{"compound": "antifluorite Na2Se", "space_group": "Fm-3m", "system": "at a pressure of 0.5 GPa", "method": "PBEsol", "remark": "doubtful", "directionally averaged hole effective mass (harmonic mean) [m₀]": 0.730}
{"compound": "MgZn2S3", "space_group": "I-4m2", "system": "on the lattice of CdZn2S3", "method": "PBEsol", "directionally averaged hole effective mass (harmonic mean) [m₀]": 0.449}
{"compound": "BeS3Zn2", "space_group": "P3m1", "method": "PBEsol", "directionally averaged hole effective mass (harmonic mean) [m₀]": 0.429, "modulus of rigidity (Hill average) [GPa]": 40.15, "aggregate Young's modulus Y (VRH) [GPa]": 103.8, "elastic modulus C11 [GPa]": 140.5, "elastic modulus C12 [GPa]": 55.35}
{"compound": "antifluorite Na2O", "system": "uniaxially strained by -2% along [001]", "method": "optB88-vdW", "remark": "doubtful", "directionally averaged hole effective mass (harmonic mean) [m₀]": 1.392}